Ba2LaSnS5 (Cmc21), 119Sn Mössbauer spectrum by r2SCAN+rVV10 -> Sn isomer shift relative to CaSnO3 or SnO2 2.48 mm/s, quadrupolar splitting for Sn -1.54 mm/s, EFG V_zz (Sn) 16.7 ×10²¹ V/m², asymmetry parameter of the electric field gradient at Sn 0.84
Ti5Sn2P2 (titanium tin phosphide) (Cmce, no. 64), 119Sn nuclear gamma resonance (NGR) spectrum by r²SCAN -> Sn isomer shift relative to CaSnO3 or SnO2 1.92 mm/s, quadrupolar splitting for Sn -1.72 mm/s, EFG V_zz (Sn) 18.4 ×10²¹ V/m², asymmetry parameter of the electric field gradient at Sn 0.90